Calculated properties

With HSE06 on r2SCAN geometries, we obtain for an O atom (neighbours Ga at 1.92 Å (which has 4 O), Ga at 1.94 Å (4 O), In at 2.34 Å (5 O), In at 2.39 Å (6 O); 3.1 Å from the defect) at an O vacancy (charge +1; the missing O was bonded to 1 In, 1 Ga and 1 Zn; nearest metals Ga at 2.0 Å, Zn at 2.0 Å, In at 2.9 Å, Ga at 3.1 Å and Ga at 3.2 Å) in amorphous In-Ga-Zn oxide (In:Ga:Zn = 1:2:1) (remark: a learned potential made the glass; this form is never the stable one in HSE06) a s-orbital spin population in the atom's PAW sphere of 0.003 electrons and a p-electron spin moment of the atom within its PAW sphere of 0.043 electrons. Calculations on the reaction Si-N + H2O → Si-OH + H-N of one molecule with one Si-N bond in Hf2Si2O5N2 glass (at one 1.69 Å bond picked for a low transition state, with the attacked Si bonded to 3 O and 1 N, and the leaving N to 1 Si and 3 Hf at angles of 95°, 97° and 138° to the bond) with r2SCAN on r2SCAN+rVV10 geometries (remark: not checked against measurements; a learned potential made the glass; other bonds change too; the search is unsure in glasses with a metal) yield an E(pre-reaction complex) − E(empty glass) − E(free molecule) of -0.52 eV. Calculations on an H atom (neighbours Zn at 1.82 Å (which has 3 O), Zn at 1.82 Å (3 O), In at 2.13 Å (4 O); nearest O at 2.67 and 2.81 Å) at an O vacancy holding one H (charge +1; as H on metal; the missing O was bonded to 2 In and 2 Zn; nearest metals Zn at 1.8 Å, Zn at 1.9 Å, In at 2.0 Å, In at 2.6 Å and In at 3.7 Å) in amorphous phase of In-Ga-Zn-O with 4:2:3 cation stoichiometry with r2SCAN (remark: such values missed their lab check, which had only other elements; a learned potential made the glass) yield a ²H quadrupole coupling constant C_Q of -0.034 MHz and an electric field gradient asymmetry parameter of 0.32. With rev-vdW-DF2, we obtain for Mo((CH3)3CN)2(N(CH3)2) adsorbed on Mo(321) a shortest Mo_ads–Mo_surf distance of 2.67 Å, a minimum adsorbate–surface N–Mo distance of 2.04 Å, a max. C-C bond length (adsorbate) of 1.54 Å, a longest molybdenum-nitrogen bond length in the adsorbate of 2.18 Å and a longest carbon-nitrogen bond length in the adsorbate of 1.50 Å. Calculations on a missing O atom near the interface of noncrystalline Al2O3 with the β-Ga2O3(-201) surface (0.7 Å into the amorphous Al2O3 from interface 2, total charge 0, reaction: the O vacancy + H2 → 2 H on its cations) with r2SCAN + harmonic transition-state theory (remark: one path at one site in one model; only H's modes are counted; no tunnelling; not checked against measurements) yield a KIE (kH/kD) of the forward reaction at 125 °C of 3.7, a KIE (kH/kD) of the forward reaction at 400 °C of 2.5, a kinetic isotope effect on the reverse rate constant, kH/kD, at 125 °C of 2.5 and a kinetic isotope effect on the reverse rate constant, kH/kD, at 400 °C of 1.8. With optB88-vdW//rev-vdW-DF2, we obtain for CF3/Cu(111) (remark: the same calculation in rev-vdW-DF2 missed its lab check) a formation energy (gas-phase references: HF, CH4, H2) of 2.64 eV. Calculations on the formation of the PH(SH)⁺/H⁻ ion pair in electron collisions with free PH2(SH) molecules with B2GP-PLYP-D3(BJ)//ωB97X-D3(BJ) (remark: not checked against measurements) yield a thermochemical threshold at 0 K of 10.69 eV. With r2SCAN+rVV10, we obtain for adsorbed SF6 on bare Rh(111) (coverage 1.01 per nm², reacted: split into SF3 (on Rh) and 3 × F (on Rh), 3 S-F bonds opened) (remark: this method missed its lab check; other products may be lower) a reactive adsorption energy E_ads vs. gas-phase adsorbate (more negative = stronger binding) of -1.88 eV. Calculations on the band of the scissor of SiH2 bonded to C and Ge (one mode per cell) at the reacting site after the step SiH3CH3(g) → SiH2CH3* + H* (at neighbouring atoms of two dimers in one row (bare Si and bare Ge)) on clean Si(001)-2×1 (2.4 nm² cell) with PBEsol (remark: not checked against measurements; the product may have lower forms) yield an infrared intensity I⊥ (per cell, field perpendicular to the surface plane) of 12 km/mol. Calculations on gaseous Zr(NEt2)2 (name: bis(diethylamido)zirconium) with ωB97X-D3(BJ) (remark: a ground state's spin is unsure) yield a zero-point vibrational energy (ZPVE) of 7.567 eV. Calculations on O-vacancy defect in an a-Ga-Zn-O film composition of Ga:Zn = 5:1 (atomic) (174-atom sample no. 8) with DD-PBE0 + transition-state theory with r2SCAN prefactors (remark: a learned potential made the glass; not checked against measurements) yield a log10 of the effective defect diffusivity in cm²/s at 100 °C, Fermi level at the conduction band minimum, including trapping at charge 0 of -46.1, a log10 of the effective defect diffusivity in cm²/s at 200 °C, Fermi level at the conduction band minimum, including trapping at charge 0 of -36.7, a log10 of the effective defect diffusivity in cm²/s at 300 °C, Fermi level at the conduction band minimum, including trapping at charge 0 of -30.5 and a log10 of the effective defect diffusivity in cm²/s at 400 °C, Fermi level at the conduction band minimum, including trapping at charge 0 of -26.1. Calculations on Si–C scission (cluster: Si(OSiH3)3-CH3, model for: low-k SiCOH, etchant: aq. F⁻) (3 further explicit waters, etchant at 1 mol/L, associative path) with ωB97M-V/C-PCM//B3LYP-D4 (remark: this method missed its lab check; the change with temperature is unreliable; B3LYP-D4 and ωB97M-V disagree, so the saddle may be misplaced) yield a log10 of the Eyring rate constant per bond (s⁻¹) at 80 °C and 1 M etchant of -16.3.